DFT results

Boltzmann equation in PET-OMat, on a structure that the potential relaxed and DFT didn't run on FeCrO3 [R3c], temperature: 300 (remark: without scattering by spins) finished: MLIP-BTE ⟨κ_lat⟩ at 300 K = 19.84 W/m-K, κ_L along the highest-κ_L direction (BTE, MLIP, 300 K) = 20.95 W/m-K, lattice thermal conductivity along the least conductive direction at 300 K (BTE, machine-learned potential) = 19.28 W/m-K, κ_L anisotropy (max/min) at 300 K from the phonon BTE with an ML potential = 1.09, directionally averaged lattice thermal conductivity κ_L of the isotopically pure crystal at 300 K from the phonon BTE with an ML potential = 19.95 W/m-K, lattice thermal conductivity along the a axis at 300 K from the Boltzmann transport equation with a machine learning interatomic potential = 19.28 W/m-K
r2SCAN, Reuss's bound at 300 K run on CrZrV2O6 [Ibca] finished: r2SCAN Reuss-averaged bulk modulus at 300 K = 183.9 GPa
r2SCAN+rVV10 run on NaCaIn4N4 [P2/m] finished: mass density = 5.94 g/cm³, energy relative to the most stable decomposition products = 102 meV/atom, cohesive energy = 3.62 eV per atom, DOS(E_F) = 0.33 per eV per atom
Boltzmann equation in PET-MAD, on a structure that the potential relaxed and DFT didn't run on HgCdTe2 [P-4m2], temperature: 300 finished: MLIP-BTE ⟨κ_lat⟩ at 300 K = 1.17 W/m-K, κ_L along the highest-κ_L direction (BTE, MLIP, 300 K) = 1.24 W/m-K, lattice thermal conductivity along the least conductive direction at 300 K (BTE, machine-learned potential) = 1.02 W/m-K, κ_L anisotropy (max/min) at 300 K from the phonon BTE with an ML potential = 1.22, directionally averaged lattice thermal conductivity κ_L of the isotopically pure crystal at 300 K from the phonon BTE with an ML potential = 1.17 W/m-K, mean frequency-normalised phonon linewidth at 300 K from MLIP-based Boltzmann transport = 5.58 %